Simulation summary

Task: estimate the r2SCAN+rVV10 result for olivine-type Ca₂Se₄Si (T = 300 K).
Answer: third- to second-order force ratio F3/F2 in percent at classical thermal displacements 19, percentage contribution of four-phonon processes to the scattering of heat-carrying phonons 11 and percent of lattice heat conduction due to interband phonon tunneling 9